Q: What does ωB97X-D3(BJ) give for the transition state of the gas-phase protolysis Pt(MeCp)(CH3)2Cl + HCl → Pt(MeCp)(CH3)Cl2 + CH4 (step 2 of the 2-step singlet mechanism)?
A: The Pt-C distance (bond that the reaction breaks) is 2.74 Å, the Pt-C Mayer bond order (bond that the reaction breaks) is 0.26, the H-Cl distance (bond that the reaction breaks) is 2.42 Å, the H-Cl Mayer bond order (bond that the reaction breaks) is 0.07, the Pt-Cl distance (bond that the reaction forms) is 3.39 Å and the Pt-Cl Mayer bond order (bond that the reaction forms) is 0.24.

Q: What does ωB97X-D3(BJ) give for the transition state of the gas-phase protolysis Pt(CH3)3Cp + CH3C(O)OH → Pt(CH3C(O)O)(CH3)2Cp + CH4 (singlet reaction channel)?
A: The Pt-C distance (breaking bond) is 2.29 Å, the Pt-C Mayer bond order (breaking bond) is 0.47, the H-O distance (breaking bond) is 1.26 Å, the H-O Mayer bond order (breaking bond) is 0.42, the Pt-O distance (forming bond) is 2.18 Å and the Pt-O Mayer bond order (forming bond) is 0.36.